Computed values

Sn6SiO8 (P63mc, #186) (uniaxial ε_[0001] = +1%, ε⊥ = 0) was studied in GGA-PBE, where its strain energy equals 0.193 meV/atom and its uniaxial stress (+ tensile, − compressive) equals 0.648 GPa.

Within HSEsol, In2VPO8 (Amm2, #38) ((001) in-plane biaxial strain of +2.4%) is found to have a calculated bandgap of 4.35 eV.

Within PET-OMat-S+D3(BJ) (machine-learned potential), ZrSSe (C2/m, #12) (-0.75% [010] uniaxial strain) (remark: without LO-TO splitting) is found to have a maximum zone-center phonon frequency (no LO-TO splitting) of 316 1/cm.

Within GGA-PBE, ordered Hf0.5Zr0.5SiO4 (Pm, #6) (in the unit cell of HfZrTi2O8) is found to have an average nearest-neighbor distance ⟨dNN⟩ of 1.749 Å and an average distance from the Si site to its 5 nearest neighbors of 1.726 Å.

Within MACE-MPA-0 (machine-learned potential), TiAgCoAl (P4mm, #99) is found to have a bulk modulus B0 of 124 GPa.

Cd5PbS6 (Cm) was studied in PET-OMat-S (machine-learned potential) (remark: without LO-TO splitting), where its maximum zone-center phonon frequency (no LO-TO splitting) equals 279 1/cm.

Within GGA-PBEsol, ordered NaZnAs0.25P0.75 (P-43m, #215) (remark: doubtful: the gap is so narrow that the bands may be inverted) is found to have a me* of 0.02 mₑ.

Within GGA-PBEsol, CaCN2 (R-3m, #166) ((0001) in-plane biaxial strain of -0.5%) is found to have a calculated bandgap of 3.55 eV.

ordered Mg0.25Cd0.25Zn0.5O (Amm2, #38) was studied in SevenNet-0 (machine-learned potential), where its configurational energy (Pm ordering taken as zero) equals -0.355 meV/atom.

Mn2CoAgSb2 (R3m, #160) was studied in GGA-PBEsol (remark: doubtful: it includes the strain energy of another functional's geometry), where its ΔEf equals 0.11 eV/atom.

Within GGA-PBEsol, LaGaGe (P-6m2) is found to have a calculated bandgap of 0.00 eV.

ZrV4N5 (Immm, #71) (uniaxial ε_[100] = +2.4%, ε⊥ = 0) was studied in GGA-PBEsol (remark: doubtful), where its strain energy equals 7.726 meV/atom.